Pd5Hg2Sb (P4/mmm) / r²SCAN / bulk modulus 143 GPa
Li2VS2 (P-3m1) / HSE06 / calculated E_gap 3.62 eV
LiTaO2 (P63/mmc) / r²SCAN+rVV10 / calculated E_gap 2.14 eV
triclinic Ac5Sb4F3 (P-1) / G0W0 with spin-orbit coupling / calculated E_gap 0.33 eV
rhombohedral Ca3Nb4O14 (R-3m) / r²SCAN / bulk modulus 129 GPa
orthorhombic K2SnCl4·H2O (Pnma) / HSE06 / calculated minimum direct band gap 4.31 eV / calculated band gap with SOC 4.24 eV
monoclinic Cd6ZnSb2Te4 (P21/c) / r²SCAN+rVV10 / total magnetic moment per atom 0.00 μB per atom
NiPtBe2 (Fm-3m), (110) surface, no spin / r²SCAN / work function φ 5.26 eV